Within MS-B86bl, Ba5Bi2O2 (P4/mmm) is found to have a ΔEf of -1.7 eV per atom.